We ran rev-vdW-DF2 on Sc on one Si site 0.3 Å below the Si-terminated C49-TiSi2(021) surface (axes a < c < b) (remark: the real surface would probably be partly covered by its own adatoms) and found that its Sc z-coordinate relative to the top atoms of the clean slab (positive towards vacuum) is 0.15 Å, its distance of Sc from the ideal lattice position is 0.49 Å, its closest scandium–silicon contact distance is 2.78 Å, its closest scandium–titanium contact distance is 2.94 Å, its Sc Bader charge is 1.18 e and its maximum host-atom displacement Δr_max is 0.20 Å.
When Sc in place of one Si atom 4.2 Å below the Si-terminated TaSi2(10-12) surface is calculated with rev-vdW-DF2, the Sc z-coordinate relative to the top atoms of the clean slab (positive towards vacuum) is -4.04 Å, the distance of Sc from the ideal lattice position is 0.14 Å, the closest scandium–silicon contact distance is 2.67 Å, the closest scandium–tantalum contact distance is 2.79 Å, the Sc Bader charge is 1.23 e and the maximum host-atom displacement Δr_max is 0.34 Å.